First-principles data

- wurtzite Al0.67Sc0.33N co-doped with Mg (2.08% of cation sites) and Ti (2.08% of cation sites), zero pressure, one Al30Sc16TiMgN48 SQS, single-domain state: DFT (LDA) (remark: the same calculation in r2SCAN+rVV10 missed its lab check) piezoelectric modulus d33 40.2 pm/V, piezoelectric modulus d31 -13.9 pm/V, piezoelectric modulus d15 -2.4 pm/V, effective piezoelectric coefficient d33,f of a clamped film along c 17.47 pm/V
- ZrCo6Ge6 in P6/mmm, r2SCAN structure: HSE06 + Boltzmann transport with a constant mean free path (remark: not checked against measurements) orbital contribution to the transverse MR ratio (3-axis avg., B·λ = 100 T·nm) 1.7 %, orbital contribution to the transverse MR ratio (3-axis avg., B·λ = 1000 T·nm) 39 %, orbital LMR at B × MFP = 100 T nm (mean of three axes) 0.59 %, orbital LMR at B × MFP = 1000 T nm (mean of three axes) 13 %
- gas-phase reaction Ge(NMe2)3 → Ge(NMe2)2 + NMe2: ωB97M-V//PBE0-D3(BJ) (remark: not checked against measurements) bond dissociation enthalpy at 298 K 98.2 kJ mol⁻¹, ΔG_r at 298 K and 1 bar 44 kJ mol⁻¹, ΔG_r at 500 K and 1 bar 7 kJ mol⁻¹, ΔG_r at 700 K and 1 bar -30 kJ mol⁻¹
- reaction of adsorbed cyclo[C(CC)CCC(CH2)CHCH] with adsorbed O to adsorbed cyclo[C(CC)CCC(CH)CHCH] and OH on Ru(10-15): harmonic transition-state theory on optB88-vdW//rev-vdW-DF2 (remark: the same calculation in rev-vdW-DF2 missed its lab check on barriers) log10 of the forward rate constant in s⁻¹ at 200 °C, per site at unit coverages -8.3, log10 of the forward rate constant in s⁻¹ at 300 °C, per site at unit coverages -4.5, log10 of the forward rate constant in s⁻¹ at 400 °C, per site at unit coverages -1.9, log10 of the backward rate constant in site⁻¹ s⁻¹ at 300 °C and unit coverages 1.1
- gaseous MoCpF⁺, quartet, cation of: (cyclopentadienyl)fluoromolybdenum: B2GP-PLYP-D3(BJ)//ωB97X-D3(BJ) (remark: the doublet is spin-contaminated, so the true gap may differ much) electronic energy difference E(doublet) − E(quartet) 0.35 eV
- gaseous NbCl2⁻, triplet, anion of: niobium dichloride: PBE0-D3(BJ)//ωB97X-D3(BJ) (remark: the singlet is spin-contaminated, so the true gap is probably about twice this; a ground state's spin is unsure) E_el(S = 0) − E_el(S = 1) 0.21 eV
- gaseous InH3: PBE0-D3(BJ) dipole moment of the molecule, μ 0.00 D, highest occupied molecular orbital (HOMO) energy -8.17 eV, calculated ε_LUMO − ε_HOMO 6.27 eV, zero-point vibrational energy (ZPVE) 43.5 kJ mol⁻¹, S°(298 K) 229 J/(mol K), ω of the strongest IR band (harmonic) 1812 cm-1
- bare (111) face of copper, HfCl4 adsorbed on a full inhibitor layer of pyridine (bound by pyridine → C5H4N* + ½ H2; 4.7 per nm²), less one molecule per cell,, simulation cell cross-section 1.48 nm²: rev-vdW-DF2//r2SCAN+rVV10 (remark: not checked against measurements; it binds more strongly between the inhibitors) non-dissociative adsorption energy (negative if bound) -0.60 eV